| formula | system | method | Fe–N(ring) Wiberg bond index | Fe-OH bond order (Wiberg) | lowest Fe–OH2 Wiberg bond index | maximum iron–water bond order (Wiberg) |
|---|---|---|---|---|---|---|
| [Fe(C7H6N2)(OH)(H2O)4]²⁺ complex in water | octahedral, sextet, ligand bound by 1 ring N, protonated at ring N; ligand, in any protonation state: benzimidazole | ωB97M-V/SMD//B3LYP-D4 with no outer waters | 0.30 | 0.70 | 0.17 | 0.21 |